Calculated properties

ωB97M-V/C-PCM//B3LYP-D4 gives the SiHF-Si bond along an edge of a ten-atom silicon cage with H caps, as on Si(100), under aqueous H2O2/HF oxidation (3 further explicit H2O molecules, [etchant] 1 M, preassociated, alternative path, one-step oxidation pathway) (remark: this method missed its lab check) an activation free energy at 25 °C (largest rise from the reactants or any earlier minimum) of 104.5 kJ mol⁻¹.
ωB97M-V/SMD//B3LYP-D4 predicts that Si–O bond cleavage in Si(GeH3)3-OH (a cluster model of SiGe) by F⁻ in aqueous solution (3 added explicit waters, c(etchant) = 1 mol/L, along the associative path) (remark: this method missed its lab check) has an activation free energy at 25 °C (largest rise from the reactants or any earlier minimum) of 85.8 kJ mol⁻¹, a log10 of the reaction rate per bond in 1/s from the Eyring equation at 25 °C with 1 M etchant of -2.2 and a log10 of the bimolecular Eyring rate constant per bond (L mol⁻¹ s⁻¹, 25 °C, dilute limit) of -2.2.
LC-ωPBE-D3(BJ)/SMD//B3LYP-D4 gives the hydrolytic cleavage of the Si–O bond in aqueous Si(OH)3-OH (in pure water, 4 extra waters treated explicitly, associative pathway other than the most favorable one found) (remark: this method missed its lab check) an activation free energy at 25 °C (largest rise from the reactants or any earlier minimum) of 86.6 kJ mol⁻¹.
LC-ωPBE-D3(BJ)/SMD//B3LYP-D4 predicts that the aqueous oxidation of the Ge-H bond of GeH(GeH3)2-H (a cluster model of germanium) by Br2 (3 further explicit waters, etchant at 1 mol/L, one-step oxidation) (remark: this method missed its lab check; rough, as its top isn't a saddle; ωB97M-V's barriers for Ge and SiGe are far above those from measured etch rates) has an activation free energy at 25 °C (largest rise from the reactants or any earlier minimum) of 25.9 kJ mol⁻¹ and a log10 of the reaction rate per bond in 1/s from the Eyring equation at 25 °C with 1 M etchant of 8.3.
ωB97M-V/C-PCM//B3LYP-D4 predicts that the aqueous cleavage of the Mo-O bond of MoO2(OH)-OMoO2OH (a cluster model of MoO3) by HF2⁻ (2 further explicit waters, etchant at 1 mol/L, an alternative to the lowest path found, a path on which the metal first binds the new group) (remark: this method missed its lab check; the metal has fewer neighbors than in many solids, so may react far more easily than its film; the metal may hold too few waters; ωB97M-V's barriers on metals are below measured ones; forms with a further bridge, which can be much lower, were left out) has an activation free energy at 25 °C (largest rise from the reactants or any earlier minimum) of 48.7 kJ mol⁻¹.
PBE0-D3(BJ)/SMD//B3LYP-D4 predicts that the H3PO4-facilitated reaction of water with GeH3-H that breaks the Ge–H bond in aqueous solution (3 extra explicit H2O, [etchant] = 1 M, direct route, no adduct) (remark: this method missed its lab check; ωB97M-V's barriers for Ge and SiGe are far above those from measured etch rates) has an activation free energy at 25 °C (largest rise from the reactants or any earlier minimum) of 155.1 kJ mol⁻¹ and a log10 of the reaction rate per bond in 1/s from the Eyring equation at 25 °C with 1 M etchant of -14.4.
LC-ωPBE-D3(BJ)/SMD//B3LYP-D4 gives the aqueous cleavage of the Si-O bond of Si(CH3)(OH)2-OSiH3 (a cluster model of a low-k organosilicate) by water (1 further explicit water, in pure water, direct path with no adduct) (remark: this method missed its lab check) an activation free energy at 25 °C (largest rise from the reactants or any earlier minimum) of 128.3 kJ mol⁻¹ and a log10 of the per-bond transition state theory rate in s⁻¹ at 25 °C in pure H2O of -9.7.
ωB97M-V/C-PCM//B3LYP-D4 gives Si(CH3)(OH)2–OSiH3 + H3PO4 (aqueous Si–O cleavage, low-k organosilicate cluster model) (6 added explicit waters, c(etchant) = 1 mol/L, along the associative path) (remark: this method missed its lab check) an activation free energy at 25 °C (largest rise from the reactants or any earlier minimum) of 76.2 kJ mol⁻¹ and a log10 of the reaction rate per bond in 1/s from the Eyring equation at 25 °C with 1 M etchant of -0.6.
PBE0-D3(BJ)/SMD//B3LYP-D4 gives aqueous-phase rupture of the Si–O linkage by the HF2⁻ ion in aluminum silicate modeled as the cluster SiF3-OAl(OH)2(H2O) (3 added explicit waters, c(etchant) = 1 mol/L, along the associative path) (remark: this method missed its lab check; another path, with a much lower barrier, may be taken instead; the metal has fewer neighbors than in many solids, so may react far more easily than its film; the metal may hold too few waters; forms with a further bridge, which can be much lower, were left out) an activation free energy at 25 °C (largest rise from the reactants or any earlier minimum) of 39.2 kJ mol⁻¹ and a log10 of the reaction rate per bond in 1/s from the Eyring equation at 25 °C with 1 M etchant of 5.9.
ωB97M-V/C-PCM//B3LYP-D4 predicts that aq. H2O2 oxidation of AlCl2(H2O)-AsH2 (Al-As bond, AlAs cluster model) (3 extra explicit H2O, [etchant] = 1 M, multistep oxidation pathway) (remark: this method missed its lab check; B3LYP-D4 and ωB97M-V disagree, so the saddle may be misplaced; probably too high, as this functional overestimates saddles with a long O-O bond; the metal has fewer neighbors than in many solids, so may react far more easily than its film; the metal may hold too few waters; ωB97M-V's barriers on metals are below measured ones) has an activation free energy at 25 °C (largest rise from the reactants or any earlier minimum) of 89.8 kJ mol⁻¹ and a log10 of the reaction rate per bond in 1/s from the Eyring equation at 25 °C with 1 M etchant of -2.9.
ωB97M-V/SMD//B3LYP-D4 predicts that HF-driven scission of the Ge–O bond of Ge(GeH3)(OH)2–OGeH3, a cluster model of native germanium oxide, in aqueous solution (3 added explicit waters, c(etchant) = 1 mol/L, along the associative path) (remark: this method missed its lab check) has an activation free energy at 25 °C (largest rise from the reactants or any earlier minimum) of 54.6 kJ mol⁻¹, a log10 of the reaction rate per bond in 1/s from the Eyring equation at 25 °C with 1 M etchant of 3.2 and a log10 of the bimolecular Eyring rate constant per bond (L mol⁻¹ s⁻¹, 25 °C, dilute limit) of 3.2.
LC-ωPBE-D3(BJ)/SMD//B3LYP-D4 gives the aqueous cleavage of the Zn-O bond of Zn(OH)(H2O)2-OIn(OH)2(H2O) (a cluster model of an oxide of In, Ga, Zn or Sn, such as IGZO or ITO) by HCl (3 further explicit waters, etchant at 1 mol/L, its parts already together, a path on which the metal first binds the new group) (remark: this method missed its lab check; the metal has fewer neighbors than in many solids, so may react far more easily than its film; the metal may hold too few waters; ωB97M-V's barriers on metals are below measured ones; forms with a further bridge, which can be much lower, were left out) an activation free energy at 25 °C (largest rise from the reactants or any earlier minimum) of 46.4 kJ mol⁻¹ and a log10 of the Eyring rate constant per bond (s⁻¹) at 25 °C and 1 M preassociated etchant of 4.7.
r2SCAN-D4/SMD//B3LYP-D4 predicts that Ge–O bond cleavage in Ge(OGeH3)2(OH)-OGeH3 (a cluster model of GeO2) by F⁻ in aqueous solution (3 added explicit waters, c(etchant) = 1 mol/L, along the associative path) (remark: this method missed its lab check) has an activation free energy at 25 °C (largest rise from the reactants or any earlier minimum) of 62.7 kJ mol⁻¹ and a log10 of the reaction rate per bond in 1/s from the Eyring equation at 25 °C with 1 M etchant of 1.8.
LC-ωPBE-D3(BJ)/SMD//B3LYP-D4 gives the oxidation of the Ge–Si bond in the SiGe cluster model GeH3-SiH3 by ClO⁻ in water (3 additional explicit water molecules, 1 M etchant, single-step oxidation) (remark: this method missed its lab check; only the oxidant's O transfer was searched, and its Cl transfer may be much faster; ωB97M-V's barriers for Ge and SiGe are far above those from measured etch rates) an activation free energy at 25 °C (largest rise from the reactants or any earlier minimum) of 84.2 kJ mol⁻¹ and a log10 of the reaction rate per bond in 1/s from the Eyring equation at 25 °C with 1 M etchant of -2.0.
PBE0-D3(BJ)/SMD//B3LYP-D4 gives OH⁻-mediated Ge–O cleavage of Ge(OH)3-OSiH3, a cluster model of oxidized SiGe, in aqueous solution (explicit solvation by 4 further H2O, 1 mol dm⁻³ etchant, associative mechanism as an alternative to the lowest route found) (remark: this method missed its lab check) an activation free energy at 25 °C (largest rise from the reactants or any earlier minimum) of 34.9 kJ mol⁻¹.
LC-ωPBE-D3(BJ)/SMD//B3LYP-D4 gives HF2⁻-mediated Si–N bond breaking with NH4⁺ participation in the SiCN model compound Si(CH3)(OH)2-NHSiH3 in water (reactants plus 3 explicit H2O, preformed etchant complex conc. 1 M, associative mechanism) (remark: this method missed its lab check; ωB97M-V's Si-N barriers are far below those from measured etch rates) an activation free energy at 25 °C (largest rise from the reactants or any earlier minimum) of 60.8 kJ mol⁻¹ and a log10 of the Eyring rate constant per bond (s⁻¹) at 25 °C and 1 M preassociated etchant of 2.1.
ωB97M-V/C-PCM//B3LYP-D4 gives the breaking of the Al-O bond in a cluster model of Al2O3, AlCl2(H2O)-OAl(OH)2(H2O), on reaction with HF2⁻ in the aqueous phase (plus 3 explicit H2O, etchant conc. 1 M, route beginning with attachment of the incoming group to the metal) (remark: this method missed its lab check; the metal has fewer neighbors than in many solids, so may react far more easily than its film; the metal may hold too few waters; ωB97M-V's barriers on metals are below measured ones; forms with a further bridge, which can be much lower, were left out) an activation free energy at 25 °C (largest rise from the reactants or any earlier minimum) of 42.9 kJ mol⁻¹ and a log10 of the reaction rate per bond in 1/s from the Eyring equation at 25 °C with 1 M etchant of 5.3.
ωB97M-V/C-PCM//B3LYP-D4 predicts that Si-Si bond cleavage in Si(SiH3)F2-SiH3 (a cluster model of silicon) by HF2⁻ in aqueous solution (4 added explicit waters, c(etchant) = 1 mol/L, along the associative path) (remark: this method missed its lab check) has an activation free energy at 25 °C (largest rise from the reactants or any earlier minimum) of 59.9 kJ mol⁻¹ and a log10 of the reaction rate per bond in 1/s from the Eyring equation at 25 °C with 1 M etchant of 2.3.
ωB97M-V/SMD//B3LYP-D4 gives the aqueous cleavage of the Si-Si bond of SiH2F-SiH3 (a cluster model of silicon) by HF2⁻ with NH4⁺ (3 further explicit waters, etchant at 1 mol/L, its parts already together, associative path) (remark: this method missed its lab check) an activation free energy at 25 °C (largest rise from the reactants or any earlier minimum) of 72.7 kJ mol⁻¹ and a log10 of the Eyring rate constant per bond (s⁻¹) at 25 °C and 1 M preassociated etchant of 0.1.
ωB97M-V/SMD//B3LYP-D4 predicts that aq. Cl2 oxidation of In(OH)2(H2O)-PH2 (In-P bond, InP cluster model) (3 extra explicit H2O, [etchant] = 1 M, multistep oxidation pathway) (remark: this method missed its lab check; a lower path may exist; the metal has fewer neighbors than in many solids, so may react far more easily than its film; the metal may hold too few waters; ωB97M-V's barriers on metals are below measured ones) has an activation free energy at 25 °C (largest rise from the reactants or any earlier minimum) of 3.7 kJ mol⁻¹ and a log10 of the reaction rate per bond in 1/s from the Eyring equation at 25 °C with 1 M etchant of 12.1.
ωB97M-V/SMD//B3LYP-D4 gives the oxidation of a model Si(100) site by H2SO5 in water (Si-Si bond of SiHF-Si, edge of a Si10 cage with H caps) (nonconcerted oxidation, 3 additional explicit H₂O, 1 M preformed etchant complex) (remark: this method missed its lab check) an activation free energy at 25 °C (largest rise from the reactants or any earlier minimum) of 91.3 kJ mol⁻¹ and a log10 of the Eyring rate constant per bond (s⁻¹) at 25 °C and 1 M preassociated etchant of -3.2.
PBE0-D3(BJ)/SMD//B3LYP-D4 gives aqueous-phase acidic hydrolysis of the silicon–nitrogen bond by H3O⁺ in silicon nitride modeled as the SiF3-NHSi(NH2)3 cluster (3 added explicit waters, c(etchant) = 1 mol/L, along the associative path) (remark: this method missed its lab check; ωB97M-V's Si-N barriers are far below those from measured etch rates) an activation free energy at 25 °C (largest rise from the reactants or any earlier minimum) of 25.4 kJ mol⁻¹ and a log10 of the reaction rate per bond in 1/s from the Eyring equation at 25 °C with 1 M etchant of 8.3.
LC-ωPBE-D3(BJ)/SMD//B3LYP-D4 predicts that the aqueous cleavage of the Si-Si bond of SiF3-SiH2CH3 (a cluster model of carbon-doped silicon) by F⁻ (3 added explicit waters, c(etchant) = 1 mol/L, along the associative path) (remark: this method missed its lab check) has an activation free energy at 25 °C (largest rise from the reactants or any earlier minimum) of 109.9 kJ mol⁻¹ and a log10 of the reaction rate per bond in 1/s from the Eyring equation at 25 °C with 1 M etchant of -6.5.
PBE0-D3(BJ)/SMD//B3LYP-D4 gives the aqueous cleavage of the Ge-Ge bond of GeH(OH)2-GeH3 (a cluster model of germanium) by water (helped by H3PO4) (3 further explicit waters, etchant at 1 mol/L, direct path with no adduct) (remark: this method missed its lab check; ωB97M-V's barriers for Ge and SiGe are far above those from measured etch rates) an activation free energy at 25 °C (largest rise from the reactants or any earlier minimum) of 145.9 kJ mol⁻¹ and a log10 of the reaction rate per bond in 1/s from the Eyring equation at 25 °C with 1 M etchant of -12.8.
ωB97M-V/C-PCM//B3LYP-D4 gives H3PO4-mediated Si–O bond scission in the SiO2 model cluster SiF3-OSiH3 in water (no further explicit waters, etchant at 1 mol/L, associative path) (remark: this method missed its lab check) an activation free energy at 25 °C (largest rise from the reactants or any earlier minimum) of 55.9 kJ mol⁻¹ and a log10 of the reaction rate per bond in 1/s from the Eyring equation at 25 °C with 1 M etchant of 3.0.
PBE0-D3(BJ)/SMD//B3LYP-D4 predicts that the aqueous cleavage of the Hf-O bond of Hf(OH)3-OSi(OH)3 (a cluster model of a silicate of Hf) by HCl (3 further explicit waters, etchant at 1 mol/L, its parts already together, a path on which the metal first binds the new group) (remark: this method missed its lab check; the metal has fewer neighbors than in many solids, so may react far more easily than its film; the metal may hold too few waters; ωB97M-V's barriers on metals are below measured ones; forms with a further bridge, which can be much lower, were left out) has an activation free energy at 25 °C (largest rise from the reactants or any earlier minimum) of 72.2 kJ mol⁻¹ and a log10 of the Eyring rate constant per bond (s⁻¹) at 25 °C and 1 M preassociated etchant of 0.1.
LC-ωPBE-D3(BJ)/SMD//B3LYP-D4 predicts that Si-Si bond cleavage in SiH(SiH3)2-SiH3 (a cluster model of silicon) by HF in aqueous solution (explicit solvation by 6 further H2O, 1 mol dm⁻³ etchant, associative mechanism as an alternative to the lowest route found) (remark: this method missed its lab check) has an activation free energy at 25 °C (largest rise from the reactants or any earlier minimum) of 137.8 kJ mol⁻¹.
LC-ωPBE-D3(BJ)/SMD//B3LYP-D4 predicts that H3PO4-assisted hydrolysis of the Si–N bond in the SiCN cluster model SiF3-N(CH3)2 in aqueous solution (3 added explicit waters, c(etchant) = 1 mol/L, along the associative path) (remark: this method missed its lab check; rough, as its top isn't a saddle; ωB97M-V's Si-N barriers are far below those from measured etch rates) has an activation free energy at 25 °C (largest rise from the reactants or any earlier minimum) of 66.3 kJ mol⁻¹ and a log10 of the reaction rate per bond in 1/s from the Eyring equation at 25 °C with 1 M etchant of 1.2.
r2SCAN-D4/SMD//B3LYP-D4 predicts that the breaking of the Sn-O bond in a cluster model of SnO2, Sn(OH)2F-OSn(OH)3, on reaction with HF2⁻ in the aqueous phase (3 addl. explicit H2O, 1 M etchant, alt. path (not lowest found), ligand association at the metal first) (remark: this method missed its lab check; the metal has fewer neighbors than in many solids, so may react far more easily than its film; the metal may hold too few waters; ωB97M-V's barriers on metals are below measured ones; forms with a further bridge, which can be much lower, were left out) has an activation free energy at 25 °C (largest rise from the reactants or any earlier minimum) of 80.2 kJ mol⁻¹.
LC-ωPBE-D3(BJ)/SMD//B3LYP-D4 gives the reaction of GaCl2(H2O)–OGa(OH)2(H2O) (model compound for Ga2O3) with HF and the H3O⁺ ion that cleaves the Ga–O linkage in water (microsolvated by 3 additional H2O, c(preassociated etchant) = 1 mol/L, entering ligand first adds to the metal center) (remark: this method missed its lab check; rough, as its top isn't a saddle; the metal has fewer neighbors than in many solids, so may react far more easily than its film; the metal may hold too few waters; ωB97M-V's barriers on metals are below measured ones; forms with a further bridge, which can be much lower, were left out) an activation free energy at 25 °C (largest rise from the reactants or any earlier minimum) of 25.9 kJ mol⁻¹ and a log10 of the Eyring rate constant per bond (s⁻¹) at 25 °C and 1 M preassociated etchant of 8.3.
ωB97M-V/SMD//B3LYP-D4 gives the aqueous cleavage of the Si-O bond of Si(OH)3-OB(OH)3⁻ (a cluster model of borosilicate glass) by H3PO4 with H3O⁺ (reactants plus 3 explicit H2O, preformed etchant complex conc. 1 M, associative mechanism) (remark: this method missed its lab check) an activation free energy at 25 °C (largest rise from the reactants or any earlier minimum) of 56.3 kJ mol⁻¹ and a log10 of the Eyring rate constant per bond (s⁻¹) at 25 °C and 1 M preassociated etchant of 2.9.
DLPNO-CCSD(T)/CBS//B3LYP-D4 plus ωB97M-V/SMD solvation gives the aqueous-phase hydrolysis of the Si-O linkage by water in the SiF3-OSi(OH)3 cluster representing SiO2 (1 additional explicit water molecule(s), neat water, associative pathway) (remark: this method missed its lab check; the vibrations don't confirm a saddle) an activation free energy at 25 °C (largest rise from the reactants or any earlier minimum) of 62.9 kJ mol⁻¹ and a log10 of the per-bond transition state theory rate in s⁻¹ at 25 °C in pure H2O of 1.8.